| Formula | Symmetry | Theory | Result |
|---|---|---|---|
| ScCuAl5 | P4/mmm | r²SCAN | average Bader volume of Sc 11.5 Å³; average Bader volume of Cu 26.3 Å³; average Bader volume of Al 15.6 Å³ |
| CsSnAs | C2/m | r2SCAN+rVV10 | average Bader volume of Cs 36.3 Å³; average Bader volume of Sn 29.8 Å³; average Bader volume of As 35.5 Å³ |
| Ca2ZnGa | Amm2 | r²SCAN | average Bader volume of Ca 16.4 Å³; average Bader volume of Zn 33.7 Å³; average Bader volume of Ga 36.5 Å³ |
| MnRh3Ge2 | P63/mmc | r²SCAN | average Bader volume of Mn 11.4 Å³; average Bader volume of Rh 16.3 Å³; average Bader volume of Ge 13.5 Å³ |
| RbCuNpS3 | Cmcm | r²SCAN | average Bader volume of Rb 27.8 Å³; average Bader volume of Cu 13.4 Å³; average Bader volume of Np 18.9 Å³; average Bader volume of S 30.0 Å³ |
| In8Sn | I4/mmm | r²SCAN | average Bader volume of In 26.1 Å³; average Bader volume of Sn 28.7 Å³ |
| TiV2W | Fm-3m | r²SCAN | average Bader volume of Ti 10.8 Å³; average Bader volume of V 12.5 Å³; average Bader volume of W 24.3 Å³ |
| FeCrF6 | R-3 | r2SCAN+U | average Bader volume of Fe 7.2 Å³; average Bader volume of Cr 7.4 Å³; average Bader volume of F 13.6 Å³ |